Calculations on the (11$\bar{2}$0) surface of CuKSe (P6$_{3}$/mmc) (thickness t = 4.1 Å) with HSE12s yield an electron affinity (EA) of 1.63 eV.
With DFT-r2SCAN, we obtain for B$_{4}$OsPu (Cmmm) (remark: not the ground state) a net magnetization of 0.78 μB per atom.
With HISS+SOC, we obtain for the (001) surface of LuNbO$_{4}$ (C2/m) (thickness t = 20.2 Å) an electron affinity (EA) of 3.79 eV.
Calculations on the (110) surface of FeCo5 (P4/mmm) (10.4 Å film) with DFT-PBEsol yield a WF of 4.76 eV.
With PBEsol+DMFT, we obtain for Bi substituting for Se (site 1 of 4) in VSe2 (P-6m2) (1 in 24) a maximum PM-phase persistent d-shell moment of 0.928 Bohr magnetons and a largest unscreened (instantaneous) d-shell local moment of 2.055 Bohr magnetons.
Calculations on a neutral missing Se atom (site 2 of 2) in As$_{2}$Se$_{3}$SiY$_{6}$ (C2/m) (36-atom supercell, elemental reference states) with DFT-HSE06 (remark: doubtful: it includes the strain energy of another functional's geometry) yield an energy of formation of 4.56 eV.
Calculations on Ba$_{2}$Se$_{3}$Zn (Pnma) with r2SCANh yield a calculated maximum gap around the Fermi energy of 2.739 eV and a calculated E$_{gap}$ (HOMO-LUMO) of 2.739 eV.
Calculations on P substituting for As in β-As2Te3 (R-3m) (1 in 14) with PET-OMat-S+D3(BJ) (machine-learned potential) yield a substitutional energy of 0.42 eV.
Calculations on the (110) surface of BaSrTe$_{2}$ (P4/mmm) (thickness t = 10.2 Å) with MS0 yield an electron affinity (EA) of 2.21 eV.
Calculations on the (111) surface of L12 Cu$_{3}$Pt (thickness t = 4.2 Å) with DFT (LDA) yield a WF of 5.42 eV.
Calculations on the (100) surface of CaSi$_{4}$Sr (I$\bar{4}$m2) (thickness t = 4.3 Å) with DFT-HSE06 yield a calculated E$_{gap}$ of 0.00 eV.
Calculations on CaIn$_{9}$Y$_{2}$ (P4/mmm) with DFT (LDA) yield a N(E) within ~0.4 eV of E$_{F}$ of 0.478 states/eV per atom.
Calculations on the (100) surface of Mn$_{3}$Ni (I4/mmm) (thickness t = 3.5 Å) with PBEsol+SOC yield a net magnetization of 3.14 μB per atom.
With DFT-r2SCAN, we obtain for BaCa$_{4}$O$_{6}$Sr (C2/m) (remark: doubtful) an effective mass of electrons of 0.65 m_e.
With DFT-HSE06, we obtain for Cd$_{5}$Hg$_{3}$Te$_{8}$ (Cm) a calculated maximum gap around the Fermi energy of 0.635 eV and a calculated E$_{gap}$ (HOMO-LUMO) of 0.635 eV.
Calculations on Fe$_{6}$MgP$_{4}$ (P$\bar{6}$m2) with DFT-r2SCAN yield an a of 6.527 angstrom and a c of 3.330 angstrom.